Cu2CdSnSSe3 (space group Cm) (+2% [010] uniaxial strain) was studied in PBEsol, where its mean atomic volume equals 23.3 Å3/atom.